{"formula": "PbAlCa₄Ba₂", "sg": "#2", "xc": "hybrid DFT (HSE06)", "remark": "doubtful: it includes the strain energy of another functional's geometry", "mixing enthalpy with respect to Cmcm BaCa₂Al and Cmcm BaCa₂Pb [meV atom⁻¹]": 4.279}